Simulation summary

HSE06 ΔSCF gives an In atom (bonded to 6 O at 2.16 to 2.36 Å; 1.7 Å from the defect's centre; 1.0 Å into the amorphous In3GaZn2O8 from the interface) at an O vacancy with added 2 H (charge +4; at the interface) in a stack of non-crystalline HfO$_{2}$ layer over a non-crystalline In$_{3}$GaZn$_{2}$O$_{8}$ underlayer (remark: atoms' shifts narrowly missed their lab check; one small model of the interface; includes a wider rearrangement of the stack; the passivant doesn't stay bonded at the defect) an E$_{B}$ − ⟨E$_{B}$⟩ for In 3d (average taken inside the amorphous In$_{3}$GaZn$_{2}$O$_{8}$ without the defect) of 1.37 eV. PBEsol ΔSCF on HSE06 geometries gives an In atom (bonded to 5 O at 2.08 to 2.18 Å; 2.5 Å from the defect's centre; 1.3 Å into the amorphous In2O3 from the interface) at an O vacancy with 2 N in place of 2 O beside it (charge +6; 1.3 Å into the amorphous In2O3 from the interface) in a stack of non-crystalline HfO$_{2}$ layer over a non-crystalline In$_{2}$O$_{3}$ underlayer (remark: atoms' shifts narrowly missed their lab check; one small model of the interface; includes a wider rearrangement of the stack; an unsure alignment; atoms move off their sites) a ΔBE (In 3d, same atom, with defect minus without) of 0.48 eV, an initial-state component of the In 3d CLS vs. the same atom in the defect-free cell of 0.51 eV and a final-state component of the In 3d CLS vs. the same atom in the defect-free cell of -0.03 eV. r2SCAN ΔSCF gives an In atom (with a share of the trapped electrons; neighbours O at 2.25, 2.27, 2.31, 2.36 and 2.41 Å; nearest metal Zn at 3.03 Å; 1.91 Å from the defect) at an O vacancy (charge 0; the missing O was bonded to 3 In; nearest metals In at 1.9 Å, In at 2.0 Å, In at 2.6 Å, Ga at 2.7 Å and Ga at 3.2 Å) in a-In–Ga–Zn–O with cation ratio In:Ga:Zn = 2:1:3 (remark: not checked against measurements; a learned potential made the glass) an In 3d binding energy relative to the average for indium in the defect-free film of -0.37 eV. LAK ΔSCF on r2SCAN geometries gives an In atom (neighbours O at 2.08, 2.12, 2.15, 2.17, 2.35 and 2.39 Å; nearest metal In at 3.07 Å) in a-In–Ga–Zn–O with cation ratio In:Ga:Zn = 4:1:1 (quenched structure 5, no defects) (remark: not checked against measurements; a learned potential made the glass) an In 3d binding energy relative to the average for indium in the defect-free film of -0.14 eV. LAK ΔSCF on r2SCAN geometries gives an In atom (neighbours O at 2.08, 2.08, 2.11, 2.12 and 2.25 Å; nearest metal Zn at 3.07 Å; 2.55 Å from the defect) at interstitial H (charge +1; as a hydroxyl; nearest metals In at 2.5 Å, In at 2.6 Å, In at 2.7 Å, Ga at 2.7 Å and Zn at 3.0 Å) in amorphous In-Ga-Zn oxide (In:Ga:Zn = 5:1:6) (remark: not checked against measurements; a learned potential made the glass; without the cell's charged background, about 0.2 eV higher per unit of positive charge) an In 3d binding energy relative to the average for indium in the defect-free film of 0.32 eV. r2SCAN ΔSCF gives an In atom (neighbours O at 2.07, 2.07, 2.10 and 2.15 Å; H at 1.81 Å; nearest metal Zn at 3.22 Å; 1.81 Å from the defect) at interstitial H (charge -1; as H on metal; nearest metals In at 1.8 Å, In at 1.9 Å, Zn at 2.7 Å, Zn at 3.4 Å and In at 3.4 Å) in a-In–Ga–Zn–O with cation ratio In:Ga:Zn = 5:1:3 (remark: not checked against measurements; a learned potential made the glass; usually not the lowest form at this charge; includes a lasting rearrangement of the glass; without the cell's charged background, about 0.2 eV higher per unit of positive charge) an In 3d binding energy relative to the average for indium in the defect-free film of -0.33 eV. LAK ΔSCF on r2SCAN geometries gives an In atom (with a share of the trapped electrons; neighbours O at 2.15, 2.17 and 2.26 Å; nearest metal Zn at 2.52 Å; 2.68 Å from the defect) at interstitial H (charge -1; as a hydroxyl; nearest metals In at 2.4 Å, In at 2.7 Å, In at 2.7 Å, In at 3.0 Å and Ga at 3.2 Å) in a-In–Ga–Zn–O with cation ratio In:Ga:Zn = 3:1:1 (remark: not checked against measurements; a learned potential made the glass; the structure isn't a minimum in HSE06; it may ionize in a larger cell; metals trap two of the electrons, and in HSE06 such forms are almost never as stable as charge +1; without the cell's charged background, about 0.2 eV higher per unit of positive charge) an In 3d binding energy relative to the average for indium in the defect-free film of -0.33 eV. PBEsol ΔSCF on HSE06 geometries predicts that an In atom (bonded to 6 O at 2.07 to 2.38 Å; 3.4 Å from the defect's centre; 0.1 Å into the amorphous InGaZnO4 from the interface) at an O vacancy with added H and F (charge +2; 0.9 Å into the amorphous InGaZnO4 from the interface) in a stack of amorphous InGaZnO$_{4}$ with an amorphous SiO$_{2}$ overlayer (model #2) (remark: atoms' shifts narrowly missed their lab check; one small model of the interface) has a ΔBE (In 3d, same atom, with defect minus without) of 0.52 eV, an initial-state component of the In 3d CLS vs. the same atom in the defect-free cell of 0.59 eV and a final-state component of the In 3d CLS vs. the same atom in the defect-free cell of -0.07 eV. HSE06 ΔSCF on r2SCAN geometries gives an In atom (neighbours O at 2.07, 2.10, 2.11, 2.11 and 2.26 Å; nearest metal Ga at 2.91 Å; 2.33 Å from the defect) at an O vacancy (charge +2; the missing O was bonded to 4 In; nearest metals In at 2.3 Å, In at 2.5 Å, In at 2.6 Å, In at 2.9 Å and In at 3.2 Å) in a-In–Ga–Zn–O with cation ratio In:Ga:Zn = 3:2:1 (remark: not checked against measurements; a learned potential made the glass; without the cell's charged background, about 0.2 eV higher per unit of positive charge) an In 3d binding energy relative to the average for indium in the defect-free film of 0.59 eV. LAK ΔSCF on r2SCAN geometries predicts that an In atom (neighbours O at 2.17, 2.17, 2.20, 2.23 and 2.34 Å; H at 1.93 Å; nearest metal Ga at 3.05 Å; 1.93 Å from the defect) at an O vacancy holding two H (charge +2; as one H on metal and a hydroxyl; the missing O was bonded to 2 In and 2 Zn; nearest metals In at 2.1 Å, In at 2.1 Å, Zn at 2.2 Å, Zn at 2.5 Å and Ga at 3.4 Å) in amorphous InGaZnO$_{4}$ cooled from the melt at 3 K/ps (remark: not checked against measurements; a learned potential made the glass; without the cell's charged background, about 0.2 eV higher per unit of positive charge) has an In 3d binding energy relative to the average for indium in the defect-free film of 0.60 eV. HSE06 ΔSCF on r2SCAN geometries predicts that the In–Ca complex (In$_\text{Ga}$–Ca$_\text{Ga}$) in β-Ga$_{2}$O$_{3}$ (charge -1, on the Ga site with 6 O at 1.94 to 2.07 Å, atom: In with 6 O at 2.08 to 2.22 Å, part of the defect) (remark: such values missed their lab check, which had only other elements) has an In 3d XPS chemical shift vs. In on the Ga site (q = 0) of -0.42 eV. r2SCAN ΔSCF predicts that an In atom (with a share of the trapped electrons; neighbours O at 2.09, 2.12, 2.25 and 2.30 Å; nearest metal In at 2.82 Å; 2.74 Å from the defect) at interstitial H (charge -1; as a hydroxyl; nearest metals Ga at 2.5 Å, Ga at 2.6 Å, In at 2.7 Å, In at 3.2 Å and Ga at 3.2 Å) in amorphous In-Ga oxide (In:Ga = 1:2) (remark: not checked against measurements; a learned potential made the glass; metals trap two of the electrons, and in HSE06 such forms are almost never as stable as charge +1; without the cell's charged background, about 0.2 eV higher per unit of positive charge) has an In 3d binding energy relative to the average for indium in the defect-free film of -0.57 eV.